ZrAl2Ga (P4/mmm) by r2SCAN => density 5.265 g/cm³, mean distance to the nearest neighbour 2.882 Å, lattice constant a 4.076 Å, lattice constant c 4.080 Å, mean distance from the Al site to its 12 nearest neighbours 2.883 Å